r2SCAN gives SrRh2Zn3 (P6/mmm) a principal EFG component Vzz at the Zn site of 7.60 ×10²¹ V/m², an asymmetry parameter of the electric field gradient at Zn of 0.14, a Zn NQCC (absolute value) of 22.4 MHz and a highest-frequency Zn NQR line of 6.70 MHz. r2SCAN gives HfBe (Cmcm) a C11 of 170 GPa, a C12 of 94.0 GPa, a C13 of 88.4 GPa, a C22 of 219 GPa, a C23 of 68.0 GPa and a C33 of 212 GPa. r2SCAN+rVV10 gives In2GaPuI6 (R3) a magnetic moment of 0.0 μB/atom. r2SCAN predicts that Ba2Au3Zn4Ga (P-4m2) has a mean Bader charge on barium atoms of 1.31 e, a mean Bader charge on gold atoms of -1.01 e, a mean Bader charge on zinc atoms of 0.16 e and a mean Bader charge on gallium atoms of -0.23 e. r2SCAN predicts that ZrNb3(PO4)6 (R3) has an E_form of -2.7 eV per atom. r2SCAN predicts that Y3MgIr2 (P4/mmm) has a calculated fundamental gap including spin–orbit effects of 0.00 eV. r2SCAN gives Cr3Rh13 (Amm2) a dNN(Cr–Rh) of 2.64 Å and a nearest-neighbour Rh–Rh distance of 2.66 Å. HSE06 predicts that CsBrF4 (Immm) has a calculated minimum direct band gap of 5.17 eV and a calculated fundamental gap including spin–orbit effects of 5.13 eV.